{"compound": "TaH2 + F⁺ dissociation channel of isolated TaH2F⁺", "method": "ωB97M-V//ωB97X-D3(BJ)", "remark": "not checked against measurements; a ground state's spin is unsure", "E_diss at 0 K [eV]": 16.43}
{"compound": "DB_Si (Si2O back-bond configuration) with added H near the Al2O3/Si(001) interface", "system": "0.6 Å into the Si from interface 1, the upper (001) face of Si against Al2O3", "method": "HISS", "remark": "one site in one model; a lower structure may be missing; the same calculation in HSE06 missed its lab check", "energy gain on capture of a free H atom (positive if bound) without change of the charge state 0 [eV]": 3.52, "Eb vs. free H atom (EF = EV of Si, positive if bound) [eV]": 2.85, "binding energy relative to an isolated H atom with the Fermi level at Si midgap (positive = bound) [eV]": 3.52, "Eb vs. free H atom (EF = EC of Si, positive if bound) [eV]": 3.40}
{"compound": "amorphous oxide with a metal composition of In:Ga:Zn = 2:2:1", "system": "Ga atom (bonded to 5 O at 1.85 to 2.10 Å), defect-free, quenched sample 1", "method": "r2SCAN meta-GGA", "remark": "such values missed their lab check; a learned potential made the glass", "nuclear quadrupole coupling constant C_Q of ⁷¹Ga [MHz]": 12.2, "quadrupolar asymmetry parameter ηQ": 0.66}
{"compound": "gaseous SnBrI3⁺", "system": "doublet, cation of: bromotriiodotin", "method": "ωB97X-D3(BJ)", "maximum I-Sn-I angle [degrees]": 116}